DFT results

* α-cristobalite SiO<sub>2</sub>(101) surface with 4.9 single silanol groups per nm², band of the O-H stretch of weakly hydrogen-bonded OH bonded to Si (the lower in wavenumber of 2 such; one mode per cell) at the reacting site before the step O-H* + BCl3 → O-BCl2* + HCl, A<sub>cell</sub> = 1.6 nm²: r²SCAN+rVV10 (remark: such values missed their lab check in r2SCAN+rVV10) harmonic wavenumber 3697 cm-1, harmonic wavenumber with D in place of H 2693 cm-1